crystal	symmetry	functional	theoretical bandgap energy [eV]	experimental value
K3GaTe3	P21/c	DD-r²SCANH with spin-orbit coupling	3.1	-
Ca₄Mg₃H₁₄	P6̄2m, hexagonal	HSE06	4.2	-
Ba3Hf2O7	I4/mmm	HSE06	5.2	-
lead orthovanadate	R3̄m, rhombohedral	HSE06	4.3	-
CdInSbTe	Pmn2₁, orthorhombic	HSE06	0.9	-
Ga₂GeS	I4̄2d, tetragonal	HSEsol	1.6	-
elpasolite cesium sodium scandium chloride	-	HSE06	5.5	-
wurtzite aluminum nitride	-	HSE06+D3	5.8	band gap = 5.9 eV (wurtzite, 300 K)